DFT results

Mg2HgZnSe4 (I-42m) was studied in r2SCAN + spin-orbit coupling, where its intrinsic S at T = 900 K (DOS scattering model) equals -856 μV K⁻¹. tetragonal pentatantalum trisilicide was studied in r²SCAN, where its λep equals 0.44, its proportion of the total e-ph coupling strength λ carried by the three lowest-lying branches equals 16 %, its SC transition temperature (Tc) equals 0.57 K, its anisotropic Tc equals 0.62 K, its Tc (McMillan) equals 0.65 K and its Allen–Dynes Tc equals 0.66 K. Bi2GeSe4 (R3m) was studied in HSE06 + spin-orbit coupling, where its intrinsic carrier concentration at room temperature equals 6.7e+18 per cm³, its intrinsic carrier concentration at 600 K equals 3e+19 per cm³ and its intrinsic carrier concentration at 900 K equals 6.5e+19 per cm³. Within r²SCAN, delafossite LuAgO2 (R-3m) is found to have an upper limit of the phonon spectrum of 661 cm^-1, a frequency of the uppermost LO branch as q → 0 of 639 cm^-1, an arithmetic mean of the phonon frequencies of 273 cm^-1, a TD derived from the average phonon frequency of 523 K, a width of the widest forbidden frequency range between phonon bands of 67 cm^-1 and a vibrational zero-point energy of 50.7 meV atom⁻¹. NH4Li2Be2F7 (Pnma) was studied in r²SCAN (remark: has imaginary modes; without LO-TO splitting), where its top zone-centre optical mode equals 3464 cm^-1. Within r²SCAN, CuGa5S8 (P-42m) is found to have an effective e33 along the optimum direction of 0.11 C/m², a max. longitudinal piezo coefficient d of 1.4 pC/N, a largest piezoelectric shear constant d of 3.0 pC/N, an unsigned hydrostatic piezo coefficient dh of 0.0 pC/N, an effective g33 along the optimum direction of 16.2 mV m/N and a largest squared thickness coupling factor of 0.1 %. Conduction electrons in LiCaN (Pnma) was studied in HSE06 + spin-orbit coupling, where its 900 K Seebeck coefficient when doped to 1e+18 carriers per cubic centimeter equals -488 μV K⁻¹, its 900 K Seebeck coefficient when doped to 1e+19 carriers per cubic centimeter equals -293 μV K⁻¹ and its 900 K Seebeck coefficient when doped to 1e+20 carriers per cubic centimeter equals -123 μV K⁻¹. Conduction electrons in beta-HfB2O5 was studied in r2SCAN + spin-orbit coupling, where its largest ratio of power factor to scattering time at room temperature equals 7.7 ×10¹⁰ W/(m K² s), its largest ratio of power factor to scattering time at 600 K equals 17 ×10¹⁰ W/(m K² s) and its largest ratio of power factor to scattering time at 900 K equals 22 ×10¹⁰ W/(m K² s). PrLuO3 perovskite was studied in r²SCAN, where its RMS atomic displacement (Pr, a axis, 298 K) equals 0.068 Å, its root-mean-square displacement of praseodymium atoms along b at 298 K equals 0.083 Å, its 298 K rms displacement ⟨u_c²⟩^(1/2) of praseodymium atoms equals 0.075 Å, its RMS atomic displacement (Lu, a axis, 298 K) equals 0.062 Å, its root-mean-square displacement of lutetium atoms along b at 298 K equals 0.064 Å and its 298 K rms displacement ⟨u_c²⟩^(1/2) of lutetium atoms equals 0.064 Å. CrB-type SrGe (Cmcm) was studied in r²SCAN, where its pressure dependence ∂νi/∂P of the highest-frequency vibration equals 7.4 cm-1/GPa, its Grüneisen parameter γi of the highest-wavenumber mode equals 1.58, its γ_min for phonon modes with ω ≥ 50 cm-1 equals 0.8 and its bulk modulus equals 42 GPa. Within HSE06 + spin-orbit coupling, electrons in CuAu-ordered Ga2SbAs (P-4m2) is found to have a maximum PF/τ at room temperature with a Seebeck coefficient of at least 100 μV/K in magnitude of 3.3 ×10¹⁰ W/(m K² s), a maximum PF/τ at 600 K with a Seebeck coefficient of at least 100 μV/K in magnitude of 11 ×10¹⁰ W/(m K² s) and a maximum PF/τ at 900 K with a Seebeck coefficient of at least 100 μV/K in magnitude of 26 ×10¹⁰ W/(m K² s). Electrons in Pb3GeO5 (P21) was studied in HSE06 + spin-orbit coupling, where its largest ratio of power factor to scattering time at room temperature equals 4.8 ×10¹⁰ W/(m K² s), its largest ratio of power factor to scattering time at 600 K equals 13 ×10¹⁰ W/(m K² s) and its largest ratio of power factor to scattering time at 900 K equals 22 ×10¹⁰ W/(m K² s).